DFT results

With r2SCAN, we obtain for K$_{5}$RhO$_{4}$F$_{2}$ (space group Amm2) a cell volume per atom of 19.3 Å^3/atom.
Calculations on CaBr$_{2}$·6H$_{2}$O (space group P321) with r2SCAN+rVV10 yield an average Bader charge of Ca of 1.70 e, an average Bader charge of O of -1.25 e, an average Bader charge of H of 0.60 e and an average Bader charge of Br of -0.72 e.
Calculations on C$_{6}$H$_{8}$O$_{4}$Zn (space group P$\bar{1}$) with r2SCAN+rVV10 yield a shortest H–C bond length of 1.09 Å, a shortest C–O bond length of 1.26 Å and a shortest Zn–O bond length of 1.91 Å.
With r2SCAN, we obtain for Sr$_{3}$Ni$_{2}$Sn$_{4}$ (space group C2/m) a perceptual lightness L* of 72, a colour parameter a* of 3, a CIE b* of -4 and a chroma in the CIE L*a*b* colour space of 5.